Calculated properties

optB88-vdW//rev-vdW-DF2 gives NH₂NH on Ir(111) with 1.9 preadsorbed MeCp ligands per nm² (periodic surface cell of 1.61 square nanometres) (remark: the same calculation in rev-vdW-DF2 missed its lab check on clean surfaces; the clean surface's cell may differ in width) a coverage-induced change in adsorption energy from the clean surface (positive if weaker) of 0.49 eV.

RPBE//rev-vdW-DF2 gives H adatom on Ru(0001) precovered with 10.1 O atoms per nm² (periodic surface cell of 1.59 square nanometres) (remark: the same calculation in rev-vdW-DF2 missed its lab check on clean surfaces; the clean surface's cell may differ in width) a coverage-induced change in adsorption energy from the clean surface (positive if weaker) of 0.36 eV.

optB88-vdW//rev-vdW-DF2 predicts that atomic I adsorbed on Si-terminated TaSi2(10-12) precovered with 6.5 I per nm² (periodic surface cell of 1.53 square nanometres) (remark: the same calculation in rev-vdW-DF2 missed its lab check on clean surfaces; the surface itself rearranges; the search may have missed a lower arrangement of the layer) has a coverage-induced change in adsorption energy from the clean surface (positive if weaker) of 1.53 eV.

optB88-vdW//rev-vdW-DF2 predicts that Ni(cyclo[CCHCHCHCH]) adsorbed on Al/Ni-terminated NiAl(110) precovered with 1.8 Ni(Cp) per nm² (periodic surface cell of 1.64 square nanometres) (remark: the same calculation in rev-vdW-DF2 missed its lab check on clean surfaces; the clean surface's cell may differ in width) has a coverage-induced change in adsorption energy from the clean surface (positive if weaker) of -0.02 eV.

RPBE//rev-vdW-DF2 gives RuCp2 adsorbed on Al-terminated RuAl(100) precovered with 14.9 Al per nm² (periodic surface cell of 1.61 square nanometres) (remark: the same calculation in rev-vdW-DF2 missed its lab check on clean surfaces; the layer is metastable; it binds differently on the clean surface) a coverage-induced change in adsorption energy from the clean surface (positive if weaker) of 0.29 eV.

r²SCAN+rVV10//rev-vdW-DF2 predicts that Al(dmap)(CH3) adsorbed on Al-terminated θ-CuAl2(001) precovered with 10.9 O per nm² (1.83 nm² cell, dmap: 1-dimethylamino-2-propoxide) (remark: the same calculation in rev-vdW-DF2 missed its lab check on clean surfaces; the surface itself rearranges; the layer rearranges into a lower form than its reference; the clean surface's cell may differ in width) has a coverage-induced change in adsorption energy from the clean surface (positive if weaker) of -1.39 eV.

rev-vdW-DF2 gives adsorbed MoO₂Cl₂ on Mo(110) with preadsorbed CH₃ at 7.1 per nm² (periodic surface cell of 1.12 square nanometres) (remark: this method missed its lab check on clean surfaces; it may split as it lands) a coverage-induced change in adsorption energy from the clean surface (positive if weaker) of 2.19 eV.

rev-vdW-DF2 predicts that Rh(CH3C(O)CHC(CH2)O)(C2H4)2 adsorbed on Rh(111) precovered with 15.9 Si per nm² (1.57 nm² cell) (remark: this method missed its lab check on clean surfaces; it binds differently on the clean surface) has a coverage-induced change in adsorption energy from the clean surface (positive if weaker) of 0.39 eV.

RPBE//rev-vdW-DF2 gives the MoO₂Cl₂ adsorbate on a tetragonal MoSi₂(112) slab with Si termination and a pre-existing Si adlayer of 16.9 atoms/nm² (periodic surface cell of 1.24 square nanometres) (remark: the same calculation in rev-vdW-DF2 missed its lab check on clean surfaces; the surface itself rearranges; the layer rearranges into a lower form than its reference; an adsorbed state may be short-lived; the layer has a lower arrangement that the search missed) a coverage-induced change in adsorption energy from the clean surface (positive if weaker) of 0.43 eV.

RPBE//rev-vdW-DF2 predicts that SiH₃SiH₂ on Si-terminated CoSi₂(111) with a preadsorbed SiCl density of 5.4 × 10¹⁴ cm⁻² (periodic surface cell of 1.12 square nanometres) (remark: the same calculation in rev-vdW-DF2 missed its lab check on clean surfaces; a bond is so stretched that an adsorbate may be little more than its pieces) has a coverage-induced change in adsorption energy from the clean surface (positive if weaker) of 0.79 eV.

RPBE//rev-vdW-DF2 predicts that Co(tmeda)Cl2 adsorbed on Co/Si-terminated CoSi(100) precovered with 16.6 Si per nm² (1.56 nm² cell, tmeda: tetramethylethylenediamine) (remark: the same calculation in rev-vdW-DF2 missed its lab check on clean surfaces; the surface itself rearranges; the layer rearranges into a lower form than its reference; an adsorbed state may be short-lived; it binds differently on the clean surface) has a coverage-induced change in adsorption energy from the clean surface (positive if weaker) of 0.40 eV.

rev-vdW-DF2 gives atomic I adsorbed on Ni/Si-terminated NiSi(111) precovered with 1.9 (Cp) per nm² (periodic surface cell of 1.54 square nanometres) (remark: this method missed its lab check on clean surfaces; the clean surface's cell may differ in width) a coverage-induced change in adsorption energy from the clean surface (positive if weaker) of -0.16 eV.

rev-vdW-DF2 predicts that atomic H adsorbed on Ru/Si-terminated CsCl-type RuSi(110) precovered with 1.2 dmbd per nm² (1.7 nm² cell, dmbd: 2,3-dimethylbutadiene) (remark: this method missed its lab check on clean surfaces; the clean surface's cell may differ in width) has a coverage-induced change in adsorption energy from the clean surface (positive if weaker) of -0.09 eV.